Q: What does r2SCAN ΔSCF give for an O atom (neighbours Ga at 1.93 Å (which has 5 O), Zn at 2.02 Å (5 O), Ga at 2.05 Å (5 O), In at 2.20 Å (5 O); 2.44 Å from the defect) at interstitial H (charge -1; as H on metal; nearest metals Zn at 1.8 Å, Ga at 1.8 Å, Zn at 2.2 Å, Zn at 2.5 Å and Zn at 2.7 Å) in amorphous oxide with a metal composition of In:Ga:Zn = 1:1:4 (remark: not checked against measurements; a learned potential made the glass; usually not the lowest form at this charge; without the cell's charged background, about 0.2 eV higher per unit of positive charge)?
A: The core-level O 1s binding-energy shift (relative to its element's mean in the defect-free film) is -0.46 eV.

Task: estimate the PBEsol ΔSCF on HSE06 geometries result for an O atom (bonded to 3 Al at 1.75 to 1.87 Å; 2.9 Å from the defect's centre; 2.8 Å into the amorphous Al2O3 from the interface) at an O vacancy (charge +2; 0.8 Å into the amorphous Al2O3 from the interface) in a stack of Al2O3 on In0.5Ga0.5As(001) with cation termination (remark: atoms' shifts narrowly missed their lab check; one small model of the interface; the alloy is an ordered stand-in; atoms move off their sites).
Answer: core-level O 1s binding-energy shift (relative to the mean line inside the amorphous Al2O3 without the defect) 0.95 eV, initial-state part of the O 1s shift (relative to the mean line inside the amorphous Al2O3 without the defect) 1.12 eV and final-state (screening) part of the O 1s shift (relative to the mean line inside the amorphous Al2O3 without the defect) -0.17 eV

Task: estimate the PBEsol ΔSCF on HSE06 geometries result for an O atom (bonded to 1 H at 0.97 Å, 1 Ga at 1.85 Å and 1 Zn at 1.94 Å; bonded to the added H; 1.5 Å into the amorphous InGaZnO4 from the interface) at Sn on Ga's site with added H (charge +2; 2.0 Å into the amorphous InGaZnO4 from the interface) in a stack of amorphous Al2O3 film on amorphous InGaZnO4 (remark: atoms' shifts narrowly missed their lab check; one small model of the interface; includes a wider rearrangement of the stack).
Answer: core-level O 1s binding-energy shift (relative to the mean line inside the amorphous InGaZnO4 without the defect) 1.77 eV, initial-state part of the O 1s shift (relative to the mean line inside the amorphous InGaZnO4 without the defect) 0.65 eV and final-state (screening) part of the O 1s shift (relative to the mean line inside the amorphous InGaZnO4 without the defect) 1.12 eV

Q: What does PBEsol ΔSCF on r2SCAN geometries give for an O atom (bonded to 1 Nb at 1.80 Å and 1 Ru at 2.05 Å with an angle of 98°; bonded to the added Nb; 2.1 Å into the amorphous SiO2 from the electrode's outer plane) at Nb on Si's site (2.5 Å into the amorphous SiO2 from the electrode's outer plane) in a stack of metal-insulator-metal stack (amorphous SiO2, Ru(0001) electrodes, O excess of 1.1 atoms/nm²) (remark: atoms' shifts narrowly missed their lab check; one small model of the interface; the shift's zero is unsure by a few tenths of an eV)?
A: The core-level O 1s binding-energy shift (relative to the mean line 3 to 5.5 Å from the metal in the amorphous SiO2 without the defect) is -2.02 eV, the initial-state part of the O 1s shift (relative to the mean line 3 to 5.5 Å from the metal in the amorphous SiO2 without the defect) is 0.31 eV and the final-state (screening) part of the O 1s shift (relative to the mean line 3 to 5.5 Å from the metal in the amorphous SiO2 without the defect) is -2.33 eV.

Q: What does r2SCAN ΔSCF on HSE06 geometries give for an O atom (bonded to 3 Hf at 2.06 to 2.12 Å; 1.5 Å from the defect's centre; 5.9 Å into the amorphous HfO2 from the other interface) at interstitial H (charge +1; 4.7 Å into the amorphous HfO2 from the interface) in a stack of amorphous HfO2 film on amorphous Al2O3 (remark: atoms' shifts narrowly missed their lab check; one small model of the interface)?
A: The core-level O 1s binding-energy shift (relative to the mean line inside the amorphous HfO2 without the defect) is 0.29 eV.

Q: What does PBEsol ΔSCF on r2SCAN+rVV10 geometries give for an O atom (bonded to 3 Ta of the surface) of adsorbed atomic O on clean Ta(110) surface (coverage 0.81 per nm²) (remark: not checked against measurements)?
A: The core-level O 1s binding-energy shift (relative to O bonded to 2 H in gaseous H2O, after adding the adsorbate-free surface's work function) is -4.21 eV.

Task: estimate the LAK ΔSCF on r2SCAN geometries result for an O atom (of a hydroxyl; neighbours Zn at 1.99 Å (which has 4 O), Zn at 2.04 Å (4 O), Zn at 2.07 Å (5 O); H at 0.999 Å; 1.0 Å from the defect) at interstitial H (charge +1; as a hydroxyl; nearest metals Zn at 2.3 Å, Zn at 2.4 Å, Zn at 2.6 Å, Zn at 2.7 Å and Zn at 2.8 Å) in a-In-Zn-O (cation ratio In:Zn = 1:5) (remark: a learned potential made the glass; includes a lasting rearrangement of the glass; without the cell's charged background, about 0.2 eV higher per unit of positive charge).
Answer: core-level O 1s binding-energy shift (relative to its element's mean in the defect-free film) 1.01 eV

Task: estimate the LAK ΔSCF on r2SCAN geometries result for the O atom (of those within 4 Å) whose 1s level changes most at an O vacancy (charge +2) in In2O3 with an amorphous structure (remark: not checked against measurements; a learned potential made the glass; without the cell's charged background, about 0.2 eV higher per unit of positive charge; some sites aren't minima in HSE06; some sites include a lasting rearrangement of the glass).
Answer: core-level O 1s binding-energy shift (relative to its element's mean in the defect-free film, mean over 29 sites) 0.35 eV, core-level O 1s binding-energy shift (relative to its element's mean in the defect-free film, lowest of 29 sites) -0.51 eV, core-level O 1s binding-energy shift (relative to its element's mean in the defect-free film, highest of 29 sites) 1.25 eV, core-level O 1s binding-energy shift (relative to its element's mean in the defect-free film, mean over the 17 sites where it's bonded to 3 In) 0.19 eV and core-level O 1s binding-energy shift (relative to its element's mean in the defect-free film, mean over the 11 sites where it's bonded to 4 In) 0.58 eV

Task: estimate the r2SCAN ΔSCF result for an O atom (neighbours Ga at 1.84 Å (which has 4 O), Ga at 1.89 Å (4 O), Ga at 1.96 Å (4 O); 1.68 Å from the defect) at an O vacancy holding two H (charge 0; as two H on metals; the missing O was bonded to 3 Ga; nearest metals Ga at 1.7 Å, Ga at 1.9 Å, Ga at 2.0 Å, Ga at 3.2 Å and Zn at 3.2 Å) in a-Ga-Zn-O (cation ratio Ga:Zn = 5:1) (remark: not checked against measurements; a learned potential made the glass; includes a lasting rearrangement of the glass).
Answer: core-level O 1s binding-energy shift (relative to its element's mean in the defect-free film) 1.02 eV

Task: estimate the HSE06 ΔSCF on r2SCAN+rVV10 geometries result for a surface O atom (bonded to 3 La, and to Mo of the adsorbate; 0.3 Å above the adsorbate-free surface's top heavy atom) beside intact adsorbed MoO2Cl2 on La2O3(0001) (hexagonal phase, clean surface) (coverage 0.83 per nm²) (remark: its lab check passed, but had no case like this; the substrate's O line converged slowly; a little less sure, as it converged slowly).
Answer: core-level O 1s binding-energy shift (relative to the substrate's own line) 1.87 eV

Task: estimate the LAK ΔSCF on r2SCAN geometries result for an O atom (neighbours Zn at 1.94 Å (which has 4 O), Zn at 2.04 Å (4 O), In at 2.17 Å (6 O), In at 2.45 Å (4 O); 3.85 Å from the defect) at an O vacancy (charge 0; the missing O was bonded to 1 In and 2 Zn; nearest metals Zn at 1.7 Å, In at 1.8 Å, Zn at 2.3 Å, Zn at 3.4 Å and Zn at 3.5 Å) in amorphous In-Zn oxide (In:Zn = 1:1) (remark: not checked against measurements; a learned potential made the glass; the structure isn't a minimum in HSE06).
Answer: core-level O 1s binding-energy shift (relative to its element's mean in the defect-free film) -0.43 eV

Q: What does LAK ΔSCF on r2SCAN geometries give for the O atom (of those within 4 Å) whose 1s level changes most at an O vacancy holding two H (charge 0) in amorphous In-Ga-Zn oxide (In:Ga:Zn = 3:1:2) (remark: not checked against measurements; a learned potential made the glass; some sites include a lasting rearrangement of the glass)?
A: The core-level O 1s binding-energy shift (relative to its element's mean in the defect-free film, mean over 8 sites) is -0.10 eV, the core-level O 1s binding-energy shift (relative to its element's mean in the defect-free film, lowest of 8 sites) is -0.63 eV, the core-level O 1s binding-energy shift (relative to its element's mean in the defect-free film, highest of 8 sites) is 0.48 eV and the scatter (1σ) of the core-level O 1s binding-energy shift (over 8 sites) is 0.39 eV.

Task: estimate the LAK ΔSCF on r2SCAN geometries result for the O atom (of those within 4 Å) whose 1s level changes most at an O vacancy (charge 0) in amorphous oxide with a metal composition of In:Ga:Zn = 1:4:1 (remark: not checked against measurements; a learned potential made the glass; some sites may ionize in a larger cell; some sites include a lasting rearrangement of the glass).
Answer: core-level O 1s binding-energy shift (relative to its element's mean in the defect-free film, mean over the 3 sites where it's bonded to 1 In, 1 Ga and 1 Zn) -0.67 eV

Q: What does r2SCAN ΔSCF give for Si on Y's site next to interstitial H in cubic Y2O3 [Ia-3] (charge +2, on the Y site with 6 O at 2.25 to 2.33 Å, atom: O with 1 H at 0.99 Å, 3 Y at 2.26 to 2.31 Å and 1 O at 2.58 Å, 1.0 Å from the defect) (remark: such values missed their lab check)?
A: The core-level O 1s binding-energy shift (relative to the perfect crystal) is 2.55 eV, the initial-state part of the O 1s shift (relative to the perfect crystal) is 1.80 eV and the final-state (screening) part of the O 1s shift (relative to the perfect crystal) is 0.75 eV.

Q: What does r2SCAN ΔSCF on r2SCAN+rVV10 geometries give for an O atom (bonded to 6 Ti of the surface) of reacted Mo(CO)6 (split into C4MoO4 (on Ti), C (on Ti), O (on Ti) and CO (on Ti)) on clean Ti(0001) surface (coverage 0.84 per nm²) (remark: not checked against measurements; other products may be lower)?
A: The core-level O 1s binding-energy shift (relative to O bonded to C in gaseous hexacarbonylmolybdenum, after adding the adsorbate-free surface's work function) is -3.39 eV, the initial-state part of the O 1s shift (relative to O bonded to C in gaseous hexacarbonylmolybdenum, after adding the adsorbate-free surface's work function) is -0.51 eV and the final-state (screening) part of the O 1s shift (relative to O bonded to C in gaseous hexacarbonylmolybdenum, after adding the adsorbate-free surface's work function) is -2.88 eV.

Task: estimate the HSE06 ΔSCF on r2SCAN geometries result for an O atom (neighbours Ga at 1.85 Å (which has 3 O), Ga at 1.86 Å (4 O), Ga at 1.97 Å (5 O); 2.76 Å from the defect) at interstitial H (charge -1; as H on metal; nearest metals Ga at 1.6 Å, In at 2.3 Å, Ga at 3.0 Å, In at 3.1 Å and Ga at 3.2 Å) in a-In-Ga-O (cation ratio In:Ga = 1:5) (remark: not checked against measurements; a learned potential made the glass; usually not the lowest form at this charge; without the cell's charged background, about 0.2 eV higher per unit of positive charge).
Answer: core-level O 1s binding-energy shift (relative to its element's mean in the defect-free film) 0.18 eV

Q: What does r2SCAN ΔSCF give for the Li_i–Al_Ga center in beta-gallium oxide [C2/m] (charge +1, on the Ga site with 6 O at 1.94 to 2.07 Å, atom: O with 1 Li at 1.76 Å, 2 Ga at 1.90 to 2.00 Å and 1 Al at 1.92 Å, 1.8 Å from the defect) (remark: such values missed their lab check)?
A: The core-level O 1s binding-energy shift (relative to the same site in the perfect crystal) is 0.68 eV, the core-level O 1s binding-energy shift (relative to the mean over O's sites in the perfect crystal) is 0.46 eV, the initial-state part of the O 1s shift (relative to the same site in the perfect crystal) is 0.45 eV and the final-state (screening) part of the O 1s shift (relative to the same site in the perfect crystal) is 0.23 eV.

Q: What does HSE06 ΔSCF on r2SCAN geometries give for an O atom (of a hydroxyl; neighbours Zn at 2.05 Å (which has 4 O), Zn at 2.06 Å (4 O), Zn at 2.09 Å (4 O); H at 1.005 Å; 1.0 Å from the defect) at interstitial H (charge +1; as a hydroxyl; nearest metals Zn at 2.3 Å, Zn at 2.4 Å, Zn at 2.8 Å, Zn at 2.9 Å and In at 2.9 Å) in amorphous oxide with a metal composition of In:Ga:Zn = 1:3:6 (remark: a learned potential made the glass; without the cell's charged background, about 0.2 eV higher per unit of positive charge)?
A: The core-level O 1s binding-energy shift (relative to its element's mean in the defect-free film) is 1.38 eV.

Q: What does HSE06 ΔSCF give for an O atom (bonded to 2 Si at 1.63 Å with an angle of 169°; 4.6 Å from the defect's centre; 0.2 Å into the Si from the Si/SiO2 interface at the channel's lower face) at an O vacancy (charge 0; 2.3 Å into the amorphous SiO2 from the SiO2/Hf0.5Zr0.5O2 interface nearest the channel's lower face) in a stack of Hf0.5Zr0.5O2/SiO2 on Si(001) (remark: atoms' shifts narrowly missed their lab check; one small model of the interface; includes a wider rearrangement of the stack; includes this model's interface dipole)?
A: The core-level O 1s binding-energy shift (relative to the mean line inside the amorphous SiO2 on the channel's upper face without the defect) is -1.14 eV.

Q: What does LAK ΔSCF on r2SCAN geometries give for an O atom (neighbours Ga at 1.86 Å (which has 4 O), Zn at 2.01 Å (4 O), Zn at 2.06 Å (4 O), Zn at 2.15 Å (4 O); 2.42 Å from the defect) at an O vacancy (charge +2; the missing O was bonded to 2 Ga and 1 Zn; nearest metals Zn at 1.9 Å, Ga at 2.5 Å, Ga at 2.8 Å, Ga at 2.8 Å and Ga at 3.2 Å) in a-Ga-Zn-O (cation ratio Ga:Zn = 2:1) (remark: not checked against measurements; a learned potential made the glass; without the cell's charged background, about 0.2 eV higher per unit of positive charge)?
A: The core-level O 1s binding-energy shift (relative to its element's mean in the defect-free film) is 0.48 eV.

Q: What does HSE06 ΔSCF on r2SCAN geometries give for Hf on Zr's site next to a vacancy of O in monoclinic ZrO2 [P21/c] (charge 0, on the O site with 4 Zr at 2.15 to 2.27 Å, atom: O with 1 Hf at 2.11 Å and 3 Zr at 2.15 to 2.32 Å, 2.1 Å from the defect) (remark: such values missed their lab check)?
A: The core-level O 1s binding-energy shift (relative to the same site in the perfect crystal) is 0.00 eV and the core-level O 1s binding-energy shift (relative to the mean over O's sites in the perfect crystal) is 0.25 eV.

Task: estimate the HSE06 ΔSCF result for an O atom (bonded to 1 P at 1.61 Å and 1 Si at 1.63 Å with an angle of 153°; bonded to the added P; 1.8 Å into the amorphous SiO2 from the interface) at a Si dangling bond (backed by two O and one Si) with P in place of the Si (charge 0; 1.5 Å into the amorphous SiO2 from the interface) in a stack of SiO2 on Si(110) (remark: atoms' shifts narrowly missed their lab check; one small model of the interface).
Answer: core-level O 1s binding-energy shift (relative to the mean line inside the amorphous SiO2 without the defect) -0.59 eV

Q: What does r2SCAN ΔSCF give for the V_O–Hf_Si center in quartz (silica) [P3_221] (charge +2, atom: O with 1 Si at 1.61 Å and 1 Hf at 1.94 Å, 1.9 Å from the defect) (remark: such values missed their lab check; an unsure alignment)?
A: The core-level O 1s binding-energy shift (relative to the perfect crystal) is 0.41 eV and the initial-state part of the O 1s shift (relative to the perfect crystal) is 1.05 eV.

Q: What does LAK ΔSCF on r2SCAN geometries give for an O atom (neighbours Ga at 1.86 Å (which has 4 O), Zn at 1.99 Å (4 O), Zn at 2.09 Å (4 O), In at 2.18 Å (6 O)) in amorphous oxide with a metal composition of In:Ga:Zn = 2:1:3 (defect-free, quenched sample 7) (remark: not checked against measurements; a learned potential made the glass)?
A: The core-level O 1s binding-energy shift (relative to its element's mean in the defect-free film) is 0.83 eV.